BaSrZn3 (Cmcm); r2SCAN+rVV10; reflectivity at 450 nm 57 %; reflectivity at 550 nm 68 %; reflectivity at 633 nm 71 %; reflectivity at 650 nm 72 %
CaZn5 (Pnma); DFT (r2SCAN); formation enthalpy -0.25 eV/atom [experiment: CaZn5 (ξ, P6/mmm): formation enthalpy = -138.1 kJ/mol, or -0.2386 eV/atom]
BaCoGe (Cmme); r2SCAN+rVV10; maximum sphere-projected spin moment 1.44 μ_B
Tl2SiSeS2 (P-1); r2SCAN+rVV10; formation enthalpy -0.65 eV/atom
SrCaCu2P2 (P-3m1); DFT (r2SCAN); nearest-neighbour bond length d(Cu–P) 2.34 Å; nearest-neighbour bond length d(Ca–Cu) 3.04 Å; nearest-neighbour bond length d(Sr–P) 3.18 Å
LaCo2Ga9 (P6/mmm); DFT (r2SCAN); optical absorption per unit volume of a small spherical particle in water between 400 and 700 nm 9.8 μm²/μm³; optical absorption per unit volume of a small spherical particle in water between 700 and 1350 nm 2.5 μm²/μm³
CsNbSBr4 (C2); r2SCAN+rVV10; modulus of the niobium nuclear quadrupole coupling e²Qq/h 23.6 MHz; highest ν_NQR(Nb) 3.71 MHz; EFG tensor eigenvalue V_zz for S -3.12 ×10²¹ V/m²; electric field gradient asymmetry η at the sulfur nucleus 0.32; modulus of the sulfur nuclear quadrupole coupling e²Qq/h 5.23 MHz; highest ν_NQR(S) 2.66 MHz
La2Mg3Ag2 (C2/m); DFT (r2SCAN); logarithmic volume derivative of the magnetic moment 1.98; modulus of hydrostatic compression 47.8 GPa
KLaMnTe3 (Cmcm); r2SCAN+rVV10; CBM effective mass 3.10 m0
potassium closo-dodecaborate (Fm-3); hybrid DFT (HSE06); theoretical direct gap E_g^dir 6.90 eV; theoretical band gap with SOC 6.82 eV
ordered Na0.5Li0.5ZnF3 (C2/c); DFT (r2SCAN); energy above the convex hull 84 meV/atom; cohesive energy E_c 3.80 eV/atom; volumetric mass density 3.35 g/cm³
K2Sr2PuO6 (C2/m); DFT (r2SCAN); magnetisation μ_0M 0.11 T